{"compound": "PdIn", "space_group": "Pm-3m, cubic", "system": "palladium-site ruthenium (Ru_Pd), 1 in 16", "method": "LDA", "remark": "doubtful: it includes the strain energy of another functional's geometry", "substitution energy [eV]": 1.18}
{"compound": "BeAg2GeSe4", "space_group": "I-4, tetragonal", "system": "selenium-site arsenic (As_Se), 1 in 16", "method": "PET-OMat-S (machine-learned potential)", "substitution energy [eV]": 1.16}
{"compound": "Cd4Hg2S3Se3", "space_group": "Pmm2, orthorhombic", "system": "selenium-site iodine (I_Se) (site 1 of 3), 1 in 6", "method": "r²SCAN+rVV10", "remark": "doubtful: it includes the strain energy of another functional's geometry", "substitution energy [eV]": 0.96}
{"compound": "Nb5Se4", "space_group": "I4/m, tetragonal", "system": "niobium-site lithium (Li_Nb) (7-fold site), 1 in 15", "method": "r2SCAN", "substitution energy [eV]": -0.95}